Calculated properties

Crystal  Symmetry  Theory  Result
BaPb5S6  C2/m  r2SCAN+rVV10  conduction-band effective mass at 14° from the c axis 0.20 m_0; m<sub>e</sub>*[010] 0.26 m_0; m<sub>e</sub>* at 14° from the (100) plane normal 0.34 m_0
AuFeLa<sub>2</sub>N  P4/mmm, No. 123  r2SCAN  density of states at the Fermi energy including spin-orbit interaction 0.56 per eV per atom
NiCu<sub>2</sub>GeO<sub>4</sub>  Fmm2, No. 42  r2SCAN+U  Cu local moment 0.10 μ_B; Ni local moment 1.57 μ_B
WSi  P4/nmm  r2SCAN  volume per atom 14 Å³/atom
CuIr<sub>5</sub>Ti<sub>6</sub>  Cmmm, No. 65  r2SCAN  Fermi-level density of states 0.78 per eV per atom
AlSr<sub>2</sub>O<sub>3</sub>F  P4/nmm, No. 129  r2SCAN+SOC  VB spin splitting 0.00 meV; coefficient α of the SOC-induced valence-band spin splitting 0.00 eV Å; conduction-band spin splitting 0.00 meV; k-linear conduction-band spin-splitting coefficient 0.00 eV Å
Pb<sub>2</sub>RaO<sub>2</sub>Te  P2<sub>1</sub>/m, No. 11  r2SCAN+rVV10  5s orbital population per Te atom (occupied states) 1.8; normalized first moment of the occupied Te 5s projected density of states about the VBM -9.97 eV; 5p orbital population per Te atom (occupied states) 4.7; normalized first moment of the occupied Te 5p projected density of states about the VBM -1.23 eV
Hf<sub>2</sub>CsBr<sub>9</sub>  P2/c, No. 13  r2SCAN+rVV10 shifted to the HSE06 gap  refractive index n<sub>b</sub> at 589 nm 2.02; index of refraction at 589 nm along a principal axis tilted 42° from a 2.02; refractive index at 589 nm at 19° to the c axis 2.03
Rb2Y2ZrS6  C2/m  r2SCAN+rVV10  volume per atom 28 Å³/atom
In<sub>5</sub>Pt<sub>3</sub>Ba<sub>2</sub>  Ibam, No. 72  r2SCAN  computed bandgap energy 0.0 eV
GaTi<sub>3</sub>C  P2/m, No. 10  r2SCAN  mean Bader atomic volume of titanium 11.7 Å3; mean Bader atomic volume of gallium 23.8 Å3; mean Bader atomic volume of carbon 13.2 Å3
AgTl<sub>2</sub>AsCl<sub>6</sub>  I4/m, No. 87  r2SCAN+rVV10  energy above hull (E<sub>hull</sub>) 13 meV atom⁻¹; energy of cohesion 2.86 eV/atom; crystal density 5.14 g/cm3; formation energy per atom including spin-orbit coupling -0.937 eV/atom
Y3In3TiS8  R-3m  r2SCAN+rVV10  L* (CIELAB colour) 56; a* (CIELAB colour) 2; b* (CIELAB color) -7; chroma in the CIE L*a*b* colour space 7
AuNi<sub>3</sub>Y<sub>4</sub>  Pmm2, No. 25  r2SCAN  Im ε<sub>inter</sub> at ħω = 3 eV 10; Im ε<sub>inter</sub> at ħω = 5 eV 4.6
La3Mg2Sn4  C2/m  r2SCAN  worst-axis ρ<sub>0λ</sub> 63.6 ×10⁻¹⁶ Ω m²
C<sub>8</sub>H<sub>8</sub>Cl<sub>2</sub>N<sub>4</sub>Zn  Ccce, No. 68  r2SCAN+rVV10  effective hole mass parallel to a 3.6 m_0; effective hole mass along the crystallographic c axis 4.2 m_0; hole effective mass along b 4.2 m_0